rock-salt LiI / GGA-PBEsol / theoretical band gap: 4.3 eV; vs observed: band gap = 6.0 eV
monoclinic WAs₂ [C2/m], (100) slab, 7.9 Å thick film / GGA-PBE / workfunction: 4.5 eV
monoclinic AlGa₆As₇ [Cm], neutral Al on the Ga site (Al_Ga) (site 1 of 6), 42-atom supercell / GGA-PBEsol / average displacement of first-nearest-neighbor atoms away from the defect site: 0.004 Å / maximum change in position of a host atom: 0.004 Å
tetragonal Al₃Au₃Ni₂ [P4mm], (110) slab, 6.9 Å thick film / GGA-PBE (remark: doubtful: it includes the strain energy of another functional's geometry) / surface energy σ: 1.0 J m⁻²
LaYO3 [P3m1], (11-20) surface, 7.6 Å film / GGA-PBE / electron affinity (EA): 1.3 eV
hcp Re [P63/mmc], neutral Re interstitial, 36-atom cell / SCAN (remark: doubtful: the cell's symmetry or starting geometry may have kept it from a lower structure) / density of states within about 0.4 eV of the Fermi energy: 0.696 states/eV per atom
C40 NbSi2 [P6222] / r²SCAN+rVV10 / density of states within about 0.2 eV of the Fermi energy: 0.365 states/eV per atom
monoclinic Ga₈Se₇S [Cm], sheet, 1 monolayer / PBE+D3(BJ) (remark: doubtful) / energy of cleavage: 0.3 J m⁻²
B2 RhFe [Pm3̄m] / GGA-PBE / magnetization M: 2.1 Bohr magnetons per atom; vs observed: saturation moment per atom = 1.85 μB (CsCl-type, polycrystal, 52.0 at.% Rh; high-temperature ferromagnetic phase, extrapolated to 0 K, magnetization)
3R-MoSSe [R3m], sheet, 1 monolayer / SCAN (remark: doubtful: it includes the strain energy of another functional's geometry) / E_form: -0.8 eV per atom
PtTiSi₂, (010) film, thickness ≈ 13 Å, indices referred to the ordered cell, Pd substituted for the outermost Pt / GGA-PBE / workfunction: 4.5 eV
tetragonal ZrHfC₂ [P4/mmm], (110) slab, 9.2 Å thick film / rev-vdW-DF2 / density of states within about 0.2 eV of the Fermi energy: 0.174 states/eV per atom
trigonal ScLaTe₃ [P3m1], sheet, 2-layer slab / PBE+D3(BJ) / energy of cleavage: 0.4 J m⁻²
B20-type MnGe, (001) slab, 4.6 Å thick film / LDA / surface energy σ: 1.8 J m⁻²
ScBC [P63/mmc], neutral C interstitial, 24-atom cell, from the pure elements / LDA (remark: doubtful: it includes the strain energy of another functional's geometry) / E_f: 5.0 eV
LaBiGa2O6 [R3] / GGA-PBE / cell parameter a: 5.598 Å / length of lattice vector c: 13.65 Å
Bi2Sb2Se3Te2S [Cm] / SevenNet-l3i5+D3(BJ) (machine-learned potential) / atomic volume: 28 Å³ per atom
orthorhombic FeCrB₂ [Pmc2₁], (010) slab, 8.1 Å thick film / GGA-PBEsol / surface energy σ: 3.7 J m⁻²
trigonal NiPtRu₂ [P3m1], (112̄0) slab, 5.4 Å thick film / GGA-PBEsol / density of states within about 0.2 eV of the Fermi energy: 1.581 states/eV per atom
hexagonal SiGe [P6₃/mmc], (0001) slab, H-terminated 12.8 Å slab / HSE06@PBE / theoretical band gap: 1.5 eV; vs observed: Si0.5Ge0.5 (alloy, amorphous): optical gap = 1.43 eV (film, hydrogenated a-Si,Ge:H, about 50 at.% Ge, magnetron sputtered, Tauc plot)
fcc Ni, (110) slab, 11.0 Å thick film / GGA-PBEsol / density of states within about 0.2 eV of the Fermi energy: 1.811 states/eV per atom / DOS spin polarization near EF: -79.55 % / maximum atom-resolved spin moment: 0.737 μB
HfTi3 [Imm2], (100) surface, 7.5 Å film / revPBE / workfunction: 2.5 eV
corundum-type In₂O₃ / GGA-PBEsol / cell parameter a: 5.518 Å / length of lattice vector c: 14.55 Å / theoretical density: 7.210 g/cc / average nearest-neighbor distance: 2.133 Å / shortest nearest-neighbor distance: 2.133 Å; vs observed: a = 5.487, c = 14.51 Å (α, corundum), density = 7.31 g/cm³ (rhombohedral)
orthorhombic SnZnMgO₄ [Imma], Ge-for-Sn substitution (Ge_Sn), substitution level 1/4 / GGA-PBEsol / cell parameter a: 6.020 Å / unit-cell parameter b: 6.060 Å / length of lattice vector c: 8.546 Å / mean dopant-site bond length (CN = 4): 1.802 Å / volume change per atom: -2.572 %